ordered Cd0.6Hg0.4Se (space group R3m, No. 160), ε_biax = +1% in the (10-10) plane by PET-OMat-S (machine-learned potential) → lowest optical phonon frequency at Γ (imaginary shown as negative) 18.35 cm-1
Cu3Ni3Sn2 (space group Fmmm, No. 69), ε_biax = -3% in the (100) plane by OFR2 → DOS within ~0.2 eV of EF 0.506 states/eV per atom
Nb6RuSn (space group Pm-3, No. 200) by PET-MAD-S 1.6 (machine-learned potential) → heat of formation -0.18 eV per atom
ordered YAl0.5In0.5O3 (space group Cm, No. 8), ε_biax = -1% in the (100) plane by HSE06 hybrid DFT → calculated Eg^dir 4.465 eV, strain-induced change in total energy 2.301 meV atom⁻¹, mean in-plane stress σ∥ (positive = tensile) -2.927 GPa
Sn2Si (space group Imma, No. 74) by DFT (PBEsol) → heat of formation 0.11 eV per atom
ScAgCuCd (space group F-43m), on the lattice of ScAgCuIn by r2SCAN meta-GGA → DOS within ~0.2 eV of EF 0.595 states/eV per atom, average Fermi velocity 5.386 10⁵ m/s
Y2SeS2 (space group C2/c, No. 15) by DFT (PBEsol) → Hill-averaged shear modulus GH 30.56 GPa, Hill Young's modulus EH 77.27 GPa, highest phonon frequency at q = 0 for the cell used in the calculation 304.9 cm-1, mixing enthalpy with respect to C2/c Y2Se3 and C2/c Y2S3 -7.075 meV atom⁻¹, polycrystalline Poisson's ratio ν (Hill average) 0.264, aggregate compressional wave velocity VP 4.848 km s⁻¹
CdGa2GeAs4 (space group I-42m, No. 121), lattice fixed to that of CdGa2SnAs4 by MACE-MPA-0 (machine-learned potential) → lowest optical phonon frequency at Γ (imaginary shown as negative) 56.65 cm-1
ordered In0.25Ga0.5Al0.25Sb (space group C2/m, No. 12) by MACE-MPA-0 (machine-learned potential) → cell volume per atom 25.3 Å³ per atom
GaSBr (space group Pmn21, No. 31) by rVV10 → heat of formation -0.94 eV per atom
TiRhCuSi2 (space group I-4m2, No. 119) by revTPSS → heat of formation -0.61 eV per atom
CaAg2 (space group Imma, No. 74), (010)-plane biaxial strain: +3%, cell clamped out of plane by r2SCAN+D3(BJ)-ATM → DOS within ~0.2 eV of EF 0.358 states/eV per atom, strain-induced change in total energy 18.72 meV atom⁻¹, mean in-plane stress σ∥ (positive = tensile) 4.069 GPa